Computed values

* V_O complex with 2 N replacing 2 neighboring O, near the a-HfO2/a-InGa3Zn2O8 interface, 0.7 Å from interface 1 on the amorphous InGa3Zn2O8 side: HSE06 (remark: one site in one model; a nearby site is lower; a lower state of another sort isn't counted; a lower structure may be missing; involves a charge at which two N have bonded as N2 or its anion; the defect moves or rebonds away from this site; not checked against measurements) passivation reaction energy (exothermic negative), chemical potentials from N2 and O2 molecules, Fermi level at midgap of amorphous InGa3Zn2O8 1.52 eV